DFT results

Formula & Symmetry & Theory & Result & observed \\
\hline
La2PSe & R-3m & r2SCAN & electron-phonon resistivity at 300 K 21 μΩ cm & - \\
Cs5Ag2Cl4 & P4/mmm & r2SCAN & width of the transparency window above the lowest plasmon 4.67 eV; bandwidth of hyperbolic dispersion 0.99 eV; chroma 23; CIE 1976 lightness (L*) 36; CIELAB a* 19; CIE 1976 colour parameter b* 13 & - \\
Ba2ZnSi2O7 & C2/c & r2SCAN+rVV10 & static k value 9 & static permittivity 7.5 (ceramic, at microwave frequency) \\
ordered RbHg0.5Cd0.5Br3 & Fm-3m & r2SCAN+rVV10 & m_e* 0.14 m_e & - \\